Simulation summary

La2IrZn (Amm2) by r²SCAN -> L* 77, a* 0.00, CIELAB b* 3, chroma in the CIE L*a*b* colour space 3
ZrMnGe2 (P4/nmm) by r²SCAN -> L* 78, a* 3, CIELAB b* 3, chroma in the CIE L*a*b* colour space 4
PaOTe (P4/nmm) by r2SCAN+rVV10 -> L* 66, a* -3, CIELAB b* -3, chroma in the CIE L*a*b* colour space 4
SrCaAu4In2 (R-3m) by r²SCAN -> L* 86, a* -3, CIELAB b* 14, chroma in the CIE L*a*b* colour space 14
Ca8AgGa2 (C2/m) by r²SCAN -> L* 79, a* -1, CIELAB b* -2, chroma in the CIE L*a*b* colour space 2
CaAu4In5 (C2/m) by r²SCAN -> L* 90, a* -1, CIELAB b* 1, chroma in the CIE L*a*b* colour space 2
Ag3Zn4Ga (P4/mmm) by r²SCAN -> L* 94, a* -1, CIELAB b* 3, chroma in the CIE L*a*b* colour space 3
LaY5Ag6 (Cmmm) by r²SCAN -> L* 71, a* 9, CIELAB b* 7, chroma in the CIE L*a*b* colour space 11